Computed values

Within DFT (r2SCAN), the (10-10) Sc3ZnAl3Si2 surface (P-62m) (5.8 Å thick film) is found to have an E_surf of 1.35 J/m².
Within hybrid DFT (HSE06), FrRhF6 (R-3) is found to have an average volume per atom of 20.3 Å3/atom.
Within optB88-vdW, Sn substituting for In in In2Al3P5 (C2) (1 in 6) (remark: doubtful: it includes the strain energy of another functional's geometry) is found to have a substitution energy E_sub of 1.32 eV.
Sn replacing P in BaNbP2O8 (P-3m1) (substituted fraction x = 1/6) was studied in DFT-PBEsol, where its density of electronic states g(E) within roughly 0.4 eV on either side of the Fermi level equals 0.009 states/eV per atom.
The (001) surface of Ba2InTe4 (P21/m) (9.3 Å film) was studied in r2SCAN+SOC, where its E_surf equals 0.28 J/m².
Neutral interstitial Ag in TiAgF6 (P-1) (calculated in a cell of 32 atoms) was studied in r2SCAN+D3(BJ)-ATM, where its calculated max. energy gap near EF equals 2.549 eV and its calculated electronic gap between occupied and empty levels equals 0.000 eV.
Within DFT (r2SCAN), the (110) surface of Ir4Ni5 (I4/mmm) (22.0 Å film) is found to have a density of electronic states g(E) within roughly 0.2 eV on either side of the Fermi level of 1.485 states/eV per atom.
Within DFT (r2SCAN), Se replacing N in TiZrCN (R3m) (substituted fraction x = 1/7) is found to have a substitution energy E_sub of 3.57 eV.
The (311) surface of TaW (Fd-3m) (3.9 Å film) was studied in r2SCAN+rVV10, where its electron work function equals 3.86 eV.
Within DFT (r2SCAN), Mg4YCu (Cmmm) is found to have a unit-cell parameter a of 13.44 angstrom, a b-axis lattice constant of 20.08 angstrom and a unit-cell parameter c of 3.919 angstrom.
Sr6CSeCl6 (P4/mmm) was studied in DFT-PBEsol, where its calculated electronic gap between occupied and empty levels equals 0.000 eV.
Within DFT-PBEsol, Al replacing In (site 1 of 5) in In5GaAs4Sb2 (Pmm2) (substituted fraction x = 1/10) is found to have a calculated electronic gap between occupied and empty levels of 0.000 eV.
A neutral missing P atom in AuGeP2 (I-42d) (32-atom simulation cell, with respect to the elemental phases) was studied in PET-OMat-S (machine-learned potential), where its defect formation energy equals 1.04 eV.
Within DFT (r2SCAN), Si substituting for Sb in LaNiSb (P63/mmc) (1 in 8) is found to have a substitution energy E_sub of 0.69 eV.
the (10-10) Ti6CoS2 surface (P-62m) (11.6 Å thick film) was studied in DFT-PBEsol, where its mean nearest-neighbour distance equals 2.428 angstrom, its vertical distance between the film's topmost and bottommost nuclei equals 10.06 angstrom and its closest atom–atom distance equals 2.278 angstrom.
Neutral antisite Zn on the Mg sublattice (site 2 of 2) in MgZnO2 (Cmmm) (24-atom simulation cell, with respect to the elemental phases) was studied in PBEsol+D3(BJ), where its defect formation energy equals 2.88 eV.
Within r2SCAN+SOC, B replacing C (site 4 of 5) in Ti3VWC5 (R3m) (substituted fraction x = 1/20) is found to have a density of electronic states g(E) within roughly 0.4 eV on either side of the Fermi level of 0.329 states/eV per atom.
the (100) Cs2IrCl4Br2 surface (I4/mmm) (7.4 Å thick film) was studied in N12, where its density of electronic states g(E) within roughly 0.2 eV on either side of the Fermi level equals 0.869 states/eV per atom, its DOS spin polarization near EF equals -85.16 % and its largest atomic spin magnetic moment equals 0.579 μB.
Within DFT-PBEsol, CdSnBi2 (I-42d) is found to have an average volume per atom of 37.5 Å3/atom.
Within DFT (r2SCAN), the (001) HfCo4Ge6 surface (I-42m) (4.3 Å thick film) is found to have an electron work function of 5.06 eV.
The (100) surface of La5Ir2Zn5 (C2/m) (17.2 Å film) was studied in DFT (r2SCAN), where its electron work function equals 2.60 eV.
Sn4Ge4SeSTe6 (Pm) was studied in PET-OMat-S (machine-learned potential), where its elastic Debye temperature θD equals 177.4 K.
Ca2Pd6Sb (C2/m) was studied in DFT-PBEsol, where its density of electronic states g(E) within roughly 0.2 eV on either side of the Fermi level equals 0.467 states/eV per atom, its GH equals 34.13 GPa, its VRH-averaged elastic modulus E equals 93.02 GPa, its ν_VRH equals 0.363, its vL (polycrystal) equals 4.359 km s⁻¹ and its shear sound speed (polycrystalline) equals 2.023 km s⁻¹.
Within rVV10, As replacing vanadium (5-fold site) in vanadium pentoxide (P-1) (substituted fraction x = 1/8) is found to have a unit-cell parameter a of 4.285 angstrom, a b-axis lattice constant of 6.619 angstrom, a unit-cell parameter c of 6.652 angstrom, a mean dopant-site bond length (CN = 5) of 1.834 angstrom and a relative change in mean atomic volume of -1.024 %.
Se replacing Sb (site 2 of 4) in GaAl2PSb2 (P1) (substituted fraction x = 1/8) was studied in PBEsol+D3 (remark: doubtful: it includes the strain energy of another functional's geometry), where its substitution energy E_sub equals -0.63 eV.
Within PET-OMAD-S (machine-learned potential), the (100) CaIrB surface (C2/m) (3.5 Å thick film) (remark: doubtful) is found to have an E_surf of 1.68 J/m².
Within WC, TiTaNb2Co12 (R3m) is found to have a density of electronic states g(E) within roughly 0.4 eV on either side of the Fermi level of 1.174 states/eV per atom.
Tl3SeI (P63/mmc) was studied in DD-r2SCANH, where its calculated max. energy gap near EF equals 2.033 eV and its calculated electronic gap between occupied and empty levels equals 2.033 eV.
Within hybrid DFT (HSE06), the (010) FrPbSb surface (C2/m) (9.2 Å thick film) is found to have an ionization energy of 3.04 eV.
Within DFT (r2SCAN), AuCu2AlS4 (I-42m) is found to have a unit-cell parameter a of 5.395 angstrom and a unit-cell parameter c of 10.47 angstrom.
the (110) V5Pd surface (C2/m) (11.4 Å thick film) was studied in DFT (r2SCAN), where its density of electronic states g(E) within roughly 0.2 eV on either side of the Fermi level equals 0.929 states/eV per atom.
Neutral interstitial H in RaSr2F6 (I4/mmm) (calculated in a cell of 36 atoms) was studied in r2SCAN+D4, where its net μ_spin per cell equals 1 μB and its largest atomic spin magnetic moment equals 0.834 μB.